| Compound | Symmetry | Case | Functional | Result | experimental value |
|---|---|---|---|---|---|
| In5AlAs3Bi3 | P3m1 | -3% uniaxial strain along [11-20] | DFT-r2SCAN | a 4.506 Å; c-axis lattice parameter 22.22 Å; ρ 6.311 g/cc; average nearest-neighbour interatomic distance 2.663 Å; d_min(In–first shell) 2.640 Å; longest center-to-vertex distance in the In coordination polyhedron 2.917 Å | - |
| monoclinic gallium germanium telluride | C2/m, #12 | - | r2SCAN+rVV10 | a 7.010 Å; lattice constant b 4.055 Å; c-axis lattice parameter 11.91 Å; ρ 5.401 g/cc; average nearest-neighbour interatomic distance 2.502 Å; average nearest-neighbor distance around Ge (CN = 4) 2.459 Å | GaGeTe (rhombohedral, R-3m): density 5.3 g/cm³ (directly measured, below X-ray density) |
| rhombohedral Sn4PdCo2 | R-3m, #166 | +0.75% (0001) biaxial strain | DFT-r2SCAN | a 4.112 Å; c-axis lattice parameter 27.18 Å; ρ 8.751 g/cc; average nearest-neighbour interatomic distance 2.614 Å; d_min(Pd–first shell) 2.670 Å; longest center-to-vertex distance in the Pd coordination polyhedron 2.773 Å | - |
| orthorhombic Ti2Ba3O7 | Fmm2, #42 | -1.5% [010] uniaxial strain | DFT-r2SCAN | a 5.727 Å; lattice constant b 20.92 Å; c-axis lattice parameter 5.750 Å; ρ 5.976 g/cc; average nearest-neighbour interatomic distance 2.110 Å; d_min(Ba–first shell) 2.704 Å | - |